First-principles data

At the r2SCAN+rVV10 level, HfO2 in the monoclinic P21/c structure, Mg content 3.12% of cation sites, oxygen-vacancy content 1.56% compensating and 1.56% uncompensated, per oxygen site (stress-free, one quasi-random Hf31MgO62 cell) shows an average effective coordination number of Mg of 5.8, a mean interatomic distance from Mg to its bonded neighbors of 2.117 Å, an average effective coordination number of Hf of 6.5, a mean interatomic distance from Hf to its bonded neighbors of 2.121 Å, an average effective coordination number of O of 3.4 and a mean interatomic distance from O to its bonded neighbors of 2.122 Å.